First-principles data

The (Siᵢ–Zn_Si) defect complex in diamond cubic silicon (μ_tot(q = +2) = 0 μB, μ_tot(q = +1) = 1 μB) was studied in DFT-HSE06 (remark: it has rearranged away from the named sites; such values missed their lab check), where its relaxation energy (charge +2, from the geometry of charge +1) equals 0.01 eV, its Huang Rhys factor (charge +2, from the geometry of charge +1) equals 0.33, its effective phonon energy (charge +2, along the +2/+1 configuration coordinate) equals 33 meV, its relaxation energy (charge +1, from the geometry of charge +2) equals 0.01 eV, its Huang Rhys factor (charge +1, from the geometry of charge +2) equals 0.33 and its effective phonon energy (charge +1, along the +2/+1 configuration coordinate) equals 33 meV. The (S_Ge–Bi_Ge) defect complex in diamond-cubic germanium (μ_tot(q = 0) = 1 μB, μ_tot(q = -1) = 0 μB) was studied in DFT-HSE06 (remark: it has rearranged away from the named sites; one charge is never the lowest (negative U); such values missed their lab check), where its relaxation energy (charge 0, from the geometry of charge -1) equals 0.31 eV, its Huang Rhys factor (charge 0, from the geometry of charge -1) equals 45, its effective phonon energy (charge 0, along the 0/-1 configuration coordinate) equals 7 meV, its effective phonon energy (charge -1, along the 0/-1 configuration coordinate) equals 12 meV and its emission width at 0 K (hole capture at charge -1) equals 0.12 eV. Within DFT-r2SCAN, the W_Hf defect in o-hafnium oxide (Pca2₁) (μ_tot(q = +2) = 0 μB, μ_tot(q = +1) = 1 μB) (remark: such values missed their lab check) is found to have a relaxation energy (charge +2, from the geometry of charge +1) of 0.89 eV, a Huang Rhys factor (charge +2, from the geometry of charge +1) of 19, an effective phonon energy (charge +2, along the +2/+1 configuration coordinate) of 38 meV, a relaxation energy (charge +1, from the geometry of charge +2) of 0.89 eV, a Huang Rhys factor (charge +1, from the geometry of charge +2) of 20 and an effective phonon energy (charge +1, along the +2/+1 configuration coordinate) of 37 meV. C on O's site next to interstitial K in alpha-quartz SiO2 (P3221) (net spin 2 μB at charge +1 and 1 μB at charge 0, in a metastable form at charge 0) was studied in DFT-r2SCAN (remark: such values missed their lab check), where its relaxation energy (charge +1, from the geometry of charge 0) equals 1.22 eV, its Huang Rhys factor (charge +1, from the geometry of charge 0) equals 30, its effective phonon energy (charge +1, along the +1/0 configuration coordinate) equals 32 meV, its relaxation energy (charge 0, from the geometry of charge +1) equals 1.19 eV, its Huang Rhys factor (charge 0, from the geometry of charge +1) equals 28 and its effective phonon energy (charge 0, along the +1/0 configuration coordinate) equals 34 meV.